Within optB88-vdW, ordered GaP₀.₅Sb₀.₅(112̄0) [No. 166] (5.6 Å slab) (remark: doubtful: it includes the strain energy of another functional's geometry) is found to have a surface formation energy of 0.7 J/m².
ordered InP₀.₈As₀.₂(100) [No. 119] (8.5 Å slab) was studied in LDA (remark: doubtful: it includes the strain energy of another functional's geometry), where its surface formation energy equals 0.7 J/m².
MgCuO₂(100) [No. 31] (5.0 Å slab) was studied in SevenNet-0 (machine-learned potential), where its surface formation energy equals 1.0 J/m².
Within LDA, CdSiAs₂(112̄0) [No. 160] (4.2 Å slab) (remark: doubtful: it includes the strain energy of another functional's geometry) is found to have a surface formation energy of 0.4 J/m².
Within non-SCC DFTB+LJ (tight binding), the (11-20) surface of w-BN [P63mc] (8.9 Å film) is found to have a surface formation energy of 1.5 J/m².
Within PBE, FeCoPt(100) [No. 44] (6.6 Å slab) (remark: doubtful: it includes the strain energy of another functional's geometry) is found to have a surface formation energy of 2.1 J/m².
Hf₂V₂CN₃(010) [No. 12] (7.7 Å slab) was studied in PET-OMAD-S (machine-learned potential), where its surface formation energy equals 2.6 J/m².
Within rSCAN, wurtzite AlN(101̄0) [No. 186] (10.8 Å slab) (remark: doubtful: it includes the strain energy of another functional's geometry) is found to have a surface formation energy of 2.4 J/m².
Within LDA, ordered GaP₀.₅As₀.₅(112̄0) [No. 156] (7.8 Å slab) (remark: doubtful: it includes the strain energy of another functional's geometry) is found to have a surface formation energy of 0.8 J/m².
Within SevenNet-0 (machine-learned potential), ZnAsS(010) [No. 62] (7.4 Å slab) is found to have a surface formation energy of 0.3 J/m².
TaNbAsP(100) [No. 44] (8.4 Å slab) was studied in PBEsol, where its surface formation energy equals 2.7 J/m².
antifluorite K₂S(111) (12.7 Å slab) was studied in LDA (remark: doubtful: it includes the strain energy of another functional's geometry), where its surface formation energy equals 0.2 J/m².
Within PET-OMat-S (machine-learned potential), the (100) surface of epsilon-Ag3Sn [Pmmn] (9.8 Å film) is found to have a surface formation energy of 0.5 J/m².
The (001) surface of B-Ta2O5 [C2/c] (10.7 Å film) was studied in PET-OMAD-S (machine-learned potential), where its surface formation energy equals 1.7 J/m².
La₂CuSi(110) [No. 123] (5.1 Å slab) was studied in PBE, where its surface formation energy equals 0.7 J/m².
RuNi₂Si₆(110) [No. 71] (12.7 Å slab) was studied in PBE, where its surface formation energy equals 1.1 J/m².
Within PET-OMat-S (machine-learned potential), SnSi₂CGe₂(010) [No. 44] (7.7 Å slab) is found to have a surface formation energy of 0.9 J/m².
NbNiAl₂(100) [No. 119] (3.8 Å slab) was studied in PBE (remark: doubtful: it includes the strain energy of another functional's geometry), where its surface formation energy equals 1.7 J/m².
ordered Sn₀.₅Ge₀.₅O₂(110) [No. 109] (7.0 Å slab) was studied in rigid-ion Morse (force field), where its surface formation energy equals 2.0 J/m².
Within MACE-MPA-0 (machine-learned potential), WPb₂(0001) [No. 180] (10.1 Å slab) is found to have a surface formation energy of 0.3 J/m².
Within MACE-MPA-0 (machine-learned potential), MgZn₂O₃(001) [No. 71] (4.5 Å slab) is found to have a surface formation energy of 1.6 J/m².
Within LDA, the (010) surface of GeSi2N4 [P21/m] (7.4 Å film) (remark: doubtful: it includes the strain energy of another functional's geometry) is found to have a surface formation energy of 2.8 J/m².
Within MACE-MPA-0 (machine-learned potential), Pb₆SeTe₅(101̄0) [No. 164] (11.7 Å slab) is found to have a surface formation energy of 0.3 J/m².
GaAlSe₃(010) [No. 8] (5.7 Å slab) was studied in vdW-DF (remark: doubtful: it includes the strain energy of another functional's geometry), where its surface formation energy equals 0.1 J/m².